DFT results

Within r2SCAN meta-GGA, wurtz-kesterite Ag₂FeSiS₄ is found to have a √⟨u²⟩ per Cartesian component for Ag at 0 K of 0.055 Å, a √⟨u²⟩ per Cartesian component for Fe at 0 K of 0.050 Å, a √⟨u²⟩ per Cartesian component for Si at 0 K of 0.049 Å and a √⟨u²⟩ per Cartesian component for S at 0 K of 0.053 Å.
Within r2SCAN meta-GGA, kieserite (MgSO₄·H₂O) is found to have a √⟨u²⟩ per Cartesian component for Mg at 0 K of 0.052 Å, a √⟨u²⟩ per Cartesian component for H at 0 K of 0.133 Å, a √⟨u²⟩ per Cartesian component for S at 0 K of 0.042 Å and a √⟨u²⟩ per Cartesian component for O at 0 K of 0.062 Å.
Mg4MnTe4Se [I-4] was studied in r2SCAN+rVV10, where its √⟨u²⟩ per Cartesian component for Mg at 0 K equals 0.063 Å, its √⟨u²⟩ per Cartesian component for Mn at 0 K equals 0.053 Å, its √⟨u²⟩ per Cartesian component for Te at 0 K equals 0.044 Å and its √⟨u²⟩ per Cartesian component for Se at 0 K equals 0.048 Å.
GaAlS3 [Cmc21] was studied in r2SCAN+rVV10, where its √⟨u²⟩ per Cartesian component for Ga at 0 K equals 0.043 Å, its √⟨u²⟩ per Cartesian component for Al at 0 K equals 0.053 Å and its √⟨u²⟩ per Cartesian component for S at 0 K equals 0.050 Å.
Ca₂BiSbO₆ [R3] was studied in r2SCAN meta-GGA, where its √⟨u²⟩ per Cartesian component for Ca at 0 K equals 0.047 Å, its √⟨u²⟩ per Cartesian component for Bi at 0 K equals 0.031 Å, its √⟨u²⟩ per Cartesian component for Sb at 0 K equals 0.030 Å and its √⟨u²⟩ per Cartesian component for O at 0 K equals 0.059 Å.
Within r2SCAN meta-GGA, BaRuSbO₆ [P312] is found to have a √⟨u²⟩ per Cartesian component for Ba at 0 K of 0.039 Å, a √⟨u²⟩ per Cartesian component for Ru at 0 K of 0.032 Å, a √⟨u²⟩ per Cartesian component for Sb at 0 K of 0.032 Å and a √⟨u²⟩ per Cartesian component for O at 0 K of 0.057 Å.
Within r2SCAN meta-GGA, Na2Ti6O13 [C2/m] is found to have a √⟨u²⟩ per Cartesian component for Na at 0 K of 0.090 Å, a √⟨u²⟩ per Cartesian component for Ti at 0 K of 0.039 Å and a √⟨u²⟩ per Cartesian component for O at 0 K of 0.058 Å.
Cu₂MgMnS₄ [I4̄2m] was studied in r2SCAN meta-GGA, where its √⟨u²⟩ per Cartesian component for Cu at 0 K equals 0.052 Å, its √⟨u²⟩ per Cartesian component for Mg at 0 K equals 0.063 Å, its √⟨u²⟩ per Cartesian component for Mn at 0 K equals 0.049 Å and its √⟨u²⟩ per Cartesian component for S at 0 K equals 0.055 Å.